Calculations on an O atom (bonded to 1 In and 2 Zn; to 2 In and 2 Zn without the defect; 3.12 Å from the defect) at an O vacancy holding one H (charge +1; as H on metal; the missing O was bonded to 1 In and 2 Zn; nearest metals Zn at 1.8 Å, Zn at 1.9 Å, In at 2.4 Å, In at 3.4 Å and Zn at 3.5 Å) in a-In-Zn-O (cation ratio In:Zn = 1:1) with HSE06 on r2SCAN geometries (remark: such values missed their lab check; a learned potential made the glass) yield a ¹⁷O QCC (C_Q) of 4.79 MHz.
Calculations on the gas-phase abstraction IrF6 + GeH3 → IrF5 + GeH3F with r2SCAN-D4//ωB97X-D3(BJ) (remark: the same calculation in ωB97M-V missed its lab check on transition metals' reaction enthalpies; a ground state's spin is unsure; strong spin-orbit coupling is left out) yield a ΔH of reaction at 298 K of -132.2 kJ/mol.
With HSE06 on r2SCAN+rVV10 geometries, we obtain for non-polar orthorhombic Hf₀.₅Zr₀.₅O₂ (space group Pbcn) doped with 12.5 cat.% Ti (film constrained in plane to the (111) net of the polar phase, biaxially strained by +2%, own lowest-energy orientation, alloy modeled by one Hf₁₄Zr₁₄Ti₄O₆₄ SQS) (remark: not checked against measurements) an energy difference from the polar Pca2_1 film, E − E_film(Pca2_1) of -11.8 meV per formula unit.
With rev-vdW-DF2//r2SCAN+rVV10, we obtain for Sn(NMe2)4 adsorbed on Si(100)-(2×1), with one NH2 and one H on each dimer, and every NH2 on the same side of the row (non-dissociative adsorption, θ = 0.85 nm⁻²) (remark: not checked against measurements) an adsorption energy E_ads (negative = exothermic) of -0.75 eV.
Calculations on an ordered monolayer of the thiol C2H6S (R-SH → RS* + H*, R = ethyl, H* on a surface anion) on unfunctionalized AlN(101̄0) (2-molecule cell, 2.59 molecules/nm²) with r2SCAN+rVV10 on rev-vdW-DF2 geometries (remark: this kind of calculation missed its lab check; such changes were mostly too negative) yield a work function shift ΔΦ on coating (vacuum-level step, excluding band bending) of -0.77 eV.
Calculations on the reaction O-Sn(OMe)3* + NH3 → O-Sn(NH2)(OMe)2* + MeOH (co-reactant's ligand exchange; following O-H* + Sn(OMe)4 → O-Sn(OMe)3* + MeOH; the grafted Sn is bonded to one O and one OH of the surface) on α-cristobalite SiO₂(101) slab with 4.9 single Si–OH groups per square nanometer of surface (1.63 nm² surface cell) with transition-state theory on HSE06-D3(BJ)//r2SCAN+rVV10 with a CCSD(T) cluster correction (remark: r2SCAN+rVV10 missed its lab check on barriers; the products lie above the transition state) yield a log10 reaction rate (s⁻¹ per free site, from the gas, 1 Torr, 300 °C) of 4.7, a log10 reaction rate (s⁻¹ per free site, from the gas, 1 Torr, 400 °C) of 4.2, a log_10 k(100 °C) for barrier crossing by the adsorbed reactant (k in s⁻¹) of 4.5, a log_10 k(200 °C) for barrier crossing by the adsorbed reactant (k in s⁻¹) of 6.3, a log_10 k(300 °C) for barrier crossing by the adsorbed reactant (k in s⁻¹) of 7.5 and a log_10 k(400 °C) for barrier crossing by the adsorbed reactant (k in s⁻¹) of 8.3.
With HISS, we obtain for a Si vacancy with added 3 H near the interface of SiO2 on 4H-SiC(11-20) (interface 1, depth 2.3 Å on the 4H-SiC side) (remark: one site in one model; the defect moves or rebonds away from this site; not checked against measurements) a total binding energy with respect to 3 isolated H atoms (positive = stable), with the charge state held at -1 of 12.42 eV.
With r2SCAN+rVV10, we obtain for a shorted capacitor of polar (Pca21) Hf0.5Zr0.5O2 (111) between Pt(111) electrodes (6 cation planes thick, ordered alloy, fcc Pt strained to fit the film, abrupt single-domain model, polarization counted from cubic fluorite, with Y in place of all the outermost cations and 1/2 O removed for each outermost cation at its top interface, polarized toward the top interface, at the interface that the polarization points away from) (remark: not checked against measurements; an electrode reconstructed) an areal density of O(film)–Pt(electrode) contacts of 6.6 per nm², a min. contact length (film O to electrode Pt) of 2.01 Å, an average O–Pt contact length (O in the film, Pt in the electrode) of 2.11 Å, an areal density of Hf(film)–Pt(electrode) contacts of 13.3 per nm², a min. contact length (film Hf to electrode Pt) of 3.07 Å and an average Hf–Pt contact length (Hf in the film, Pt in the electrode) of 3.45 Å.
With HSE06, we obtain for a vanadium atom occupying an Al lattice site in ordered AlSb₀.₇₅As₀.₂₅ (P4̄3m, no. 215) (alloy with ordered site occupancies) a d_min(V–As), q = -1 of 2.54 Å and a displacement of V from the lattice site in charge state -1 of 0.27 Å.
Calculations on NH₃* on C₆H₆-precovered Mo(321), 1.2 C₆H₆ nm⁻² (1.67 nm² surface supercell) with rev-vdW-DF2 (remark: this method missed its lab check on clean surfaces) yield an E_ads (negative if bound) of -1.09 eV.
With ωB97M-V/SMD//B3LYP-D4, we obtain for the aqueous cleavage of the Si-C bond of Si(OH)2F-CH3 (a cluster model of a low-k organosilicate) by NH2O⁻ (3 further explicit waters, etchant at 1 mol/L, associative path) (remark: this method missed its lab check) a ΔE_elec of the product complex vs. separated reactants of -176.5 kJ/mol.
With PBEsol ΔSCF on r2SCAN+rVV10 geometries, we obtain for a surface N atom (bonded to 2 Si, and to Cl of the adsorbate; 0.3 Å below the adsorbate-free surface's top heavy atom) beside reacted ClF3 (split into Cl (on N) and 3 × F (on Si)) on clean β-Si₃N₄(0001) slab (adsorbed at an areal density of 0.67/nm²) (remark: its lab check passed, but had no case like this; the surface is metastable, as it has a lower form; other products may be lower) a N 1s binding energy (referenced to the vacuum level of the adsorbate-free surface, calibrated to one measured line) of 404.46 eV and a binding energy offset of the nitrogen 1s photoemission peak from the substrate's own peak of 1.65 eV.